First-principles data

compound & symmetry & method & result \\
\hline
intermetallic Ta2CoAu & P4mm, #99 & DFT (r2SCAN) & Au quadrupolar coupling magnitude 71.7 MHz; highest Au NQR frequency 35.8 MHz \\
As2Te2Se & R-3m & HSE06+SOC & intrinsic Seebeck coefficient along the a axis at room temperature -532 uV/K; Seebeck coefficient S_c of the undoped material at room temperature 557 uV/K \\